According to DFT-PBE, monoclinic La2YLuO6 in Pm, no. 6 (remark: doubtful) has an electron effective mass of 1.70 m_e.
At the DFT-PBE level, orthorhombic B3NP2 in Imm2, no. 44 (biaxially strained by +2% in the (100) plane) (remark: doubtful) shows an electron effective mass of 0.39 m_e.